Simulation summary

## monoclinic cesium manganese oxide Cs3MnO3 [P21/c, No. 14]
r2SCAN results
calculated lowest unoccupied minus highest occupied band energy on the Brillouin-zone sampling grid (can exceed the band gap, 0 if smaller than 0.1 eV): 1.66 eV